First-principles data

Compound; Symmetry; Functional; Permittivity at 633 nm (ε1); Permittivity at 633 nm (ε2)
CaYNi2P2; P-3m1; r2SCAN; 3.3; 9.5